1. (102)-oriented orthorhombic CaPtAl surface (Pnma, no. 62): r2SCAN meta-GGA surface energy 1.06 J/m2
2. (0001)-oriented trigonal BiSb₂Te₃ surface (P-3m1, no. 164): r2SCAN+rVV10 work function 4.55 eV
3. orthorhombic GdNiGa₂ (Cmmm, no. 65): r2SCAN meta-GGA largest atomic moment 7.13 μB, magnetisation 0.00 T, size of the spin polarisation at Fermi level 0.00 %, lead of parallel spins over the best other order -17 meV per magnetic atom
4. α-Sr2V2O7 (P-1): r2SCAN meta-GGA density 4.04 g/cm³, energy above competing phases -33 meV/atom, cohesive energy 6.02 eV/atom
5. triclinic In₁₈VMo₂O₃₆ (P1, no. 1): r2SCAN meta-GGA volume 12.3 Å³/atom
6. (103)-oriented tetragonal Y₃PtAg₂ surface (P4/mmm, no. 123): r2SCAN meta-GGA work function 3.29 eV
7. monoclinic BiIrO₄ (C2/c, no. 15): r2SCAN meta-GGA largest atomic moment 0.53 μB, magnetisation 0.00 T, size of the spin polarisation at Fermi level 0.00 %, lead of parallel spins over the best other order -12 meV per magnetic atom
8. rhombohedral Cu₂CdSn₃S₈ (R-3m, no. 166): r2SCAN+rVV10 volume 21.4 Å³/atom